DFT results

Within r²SCAN, S in place of Ge or Si at the interface of Ge on Si0.25Ge0.75(001) (1.59×10¹⁴ per cm²) (remark: the alloy is an ordered stand-in) is found to have an interfacial segregation energy relative to bulk Si$_{0.25}$Ge$_{0.75}$ of -0.01 eV, an impurity energy at the interface relative to the Ge interior of -0.18 eV and an energy of transfer from bulk Si$_{0.25}$Ge$_{0.75}$ to bulk germanium of 0.17 eV.
C49-TiSi$_2$(010)/Si$_{0.5}$Ge$_{0.5}$(001) contact with Mo replacing Ti at the interface (1.62×10¹⁴/cm²) was studied in r²SCAN (remark: an idealized interface; this method failed its lab check), where its segregation energy from bulk C49-TiSi$_2$ equals -0.81 eV and its ΔΦ$_{Bn}$ (doped − undoped) equals -0.04 eV.
Within r²SCAN, Au/GaAs junction, Au(001) on GaAs(001), with Zn_Ga at the interface (0.78×10¹⁴/cm²) (remark: an idealized interface; this method failed its lab check on Si and Ge) is found to have an interfacial segregation energy relative to bulk GaAs of -0.56 eV and a ΔΦ$_{Bn}$ (doped − undoped) of 0.00 eV.
Within HSE06, Ga_Ge or Ga_Si at the Si$_{0.5}$Ge$_{0.5}$/Ge(001) heterointerface (1.55×10¹⁴/cm²) (remark: the alloy is an ordered stand-in) is found to have an impurity energy at the interface relative to the Ge interior of 0.04 eV, an interfacial segregation energy relative to bulk Si$_{0.5}$Ge$_{0.5}$ of -0.19 eV and an energy to move the dopant from the germanium interior to the Si$_{0.5}$Ge$_{0.5}$ interior of 0.23 eV.
Be_Ga at the Pt(001)/GaN(0001) interface (1.42×10¹⁴/cm²) was studied in r²SCAN (remark: the reference site may not be converged; a lone dopant may differ; an idealized interface; this method failed its lab check on Si and Ge), where its interfacial segregation energy relative to bulk GaN equals -0.59 eV.
Within r²SCAN, Bi-for-Si substitution at the TiSi$_2$(111)/Si(001) interface, TiSi$_2$ in the C54 phase (1.12×10¹⁴/cm²) (remark: an idealized interface; this method failed its lab check) is found to have an impurity energy at the interface relative to the Si interior of -1.05 eV, a difference in dopant formation energy, interface minus bulk C54-TiSi$_2$ of -1.79 eV, a dopant transfer energy from bulk Si to bulk C54-TiSi$_2$ of 0.74 eV and a ΔΦ$_{Bn}$ (doped − undoped) of -0.01 eV.
substitutional Ga on the In site at the TiN(001)/InP(001) interface (0.72×10¹⁴/cm²) was studied in r²SCAN (remark: an idealized interface; this method failed its lab check on Si and Ge), where its interfacial segregation energy relative to bulk InP equals -0.21 eV.
SiO$_2$/Si(001):S_Si, interface site, graded model (0.42×10¹⁴/cm²) was studied in r²SCAN (remark: another sort of site lies lower; an idealized interface; this method failed its lab check), where its impurity energy at the interface relative to the Si interior equals -0.44 eV and its dopant-induced potential step at the SiO$_2$/Si interface (positive when SiO$_2$ bands rise relative to Si) equals 0.00 eV.
In replacing Ge or Si at the interface of SiO$_2$ grown on Si$_{0.5}$Ge$_{0.5}$(001) (0.81×10¹⁴/cm²) was studied in r²SCAN (remark: an idealized interface; this method failed its lab check), where its interfacial segregation energy relative to bulk Si$_{0.5}$Ge$_{0.5}$ equals -0.16 eV.
Within r²SCAN, Te in place of N at the interface of Al0.25Ga0.75N on GaN(0001) (2.85×10¹⁴ per cm²) is found to have an interfacial segregation energy relative to bulk GaN of -0.02 eV, an interfacial segregation energy relative to bulk Al$_{0.25}$Ga$_{0.75}$N of -0.29 eV, an energy change on moving the impurity from the interior of GaN to the interior of Al$_{0.25}$Ga$_{0.75}$N of 0.27 eV and a change in the band discontinuities ΔE$_v$ and ΔE$_c$ (Al$_{0.25}$Ga$_{0.75}$N minus GaN) of 0.15 eV.
Within r²SCAN, Sb_Ge substitutional impurity at the NiGe(010)∥Ge(001) interface (0.78×10¹⁴/cm²) (remark: the reference site may not be converged; an idealized interface; this method failed its lab check) is found to have an impurity energy at the interface relative to the Ge interior of -0.74 eV and an interfacial segregation energy relative to bulk NiGe of -0.47 eV.
selenium replacing silicon at the interface between NiSi(001) and Si(001) (0.56×10¹⁴/cm²) was studied in r²SCAN (remark: a nearly equal site gives another shift; the contact is strongly strained; the reference site may not be converged; an idealized interface; this method failed its lab check), where its impurity energy at the interface relative to the Si interior equals -1.86 eV and its interfacial segregation energy relative to bulk NiSi equals -1.90 eV.
Within r²SCAN, Pt_Ti substitutional defect at the interface between TiSi(111) and Si(001) (1.12×10¹⁴/cm²) (remark: another sort of site lies lower; a nearly equal site gives another shift; an idealized interface; this method failed its lab check) is found to have an interfacial segregation energy relative to bulk TiSi of -1.11 eV and a ΔΦ$_{Bn}$ (doped − undoped) of -0.05 eV.
P substituting for Ge or Si at the C49-TiSi$_2$(010)/Si$_{0.5}$Ge$_{0.5}$(001) interface (0.81×10¹⁴/cm²) was studied in r²SCAN (remark: the reference site may not be converged; an idealized interface; this method failed its lab check), where its interfacial segregation energy relative to bulk Si$_{0.5}$Ge$_{0.5}$ equals -1.67 eV and its segregation energy from bulk C49-TiSi$_2$ equals -1.05 eV.
Cu as an interstitial at the interface of Si0.75Ge0.25 on Si(110) (1.19×10¹⁴ per cm²) was studied in HSE06 (remark: the alloy is an ordered stand-in), where its impurity energy at the interface relative to the Si interior equals -0.01 eV, its interfacial segregation energy relative to bulk Si$_{0.75}$Ge$_{0.25}$ equals -0.06 eV and its energy to move the dopant from the silicon interior to the Si$_{0.75}$Ge$_{0.25}$ interior equals 0.05 eV.
C_Si substitutional defect at the Si(110)-SiO$_2$ interface, abrupt-interface model (0.8×10¹⁴/cm²) was studied in r²SCAN (remark: an idealized interface; this method failed its lab check), where its impurity energy at the interface relative to the Si interior equals -0.26 eV and its dopant-induced potential step at the SiO$_2$/Si interface (positive when SiO$_2$ bands rise relative to Si) equals 0.02 eV.